## β-TaLi₃O₄ (C2/c, No. 15), vanadium replacing tantalum, 1 out of 4
vdW-DF results
remark: doubtful: it includes the strain energy of another functional's geometry
ΔE_sub: 1.87 eV

## Na₅BrI₄ (I4/mmm, No. 139), selenium replacing iodine (Se_I) (site 2 of 2), 1 out of 12
r2SCAN results
ΔE_sub: 2.38 eV

## SnNi₂ (P6₃/mmc, No. 194), palladium replacing nickel (Pd_Ni) (11-fold site), 1 out of 24
HSE06 results
ΔE_sub: -0.30 eV

## SrRuIr2Ga4 (R-3m), Cu substituting for Ru, 1 in 4
PBEsol results
ΔE_sub: 0.38 eV

## anti-ThCr2Si2-type BiLa₂O₂, calcium replacing lanthanum (Ca_La), 1 out of 10
LDA results
ΔE_sub: 1.22 eV

## wurtzite ZnSe (P6₃mc, No. 186), beryllium replacing zinc (Be_Zn), 1 out of 24
MACE-MPA-0+D3(BJ) (machine-learned potential) results
ΔE_sub: -0.04 eV

## ZnAl2GeN4 (I-42m), Ag substituting for Zn, 1 in 5
r2SCAN+D3(BJ) results
ΔE_sub: 3.96 eV

## Mo3VSeTe7 (P3m1), As substituting for Te (site 6 of 7), 1 in 21
SevenNet-0 (machine-learned potential) results
remark: doubtful: it includes the strain energy of another functional's geometry
ΔE_sub: 0.26 eV